crystal, symmetry, method, calculated min. direct gap [eV], ρ [g/cm3], formation energy with respect to competing phases [meV atom⁻¹]
MgGa2N2, R-3m, HSE06 hybrid DFT, 2.75, 5.48, 7